Simulation summary

| Compound | Symmetry | Method | Bulk modulus [GPa] |
|---|---|---|---|
| Fe3AlSi2 | P4/mmm, no. 123 | PBEsol | 239 |
| Ga5SbAs2Se3 | Pmm2, no. 25 | HISS | 51 |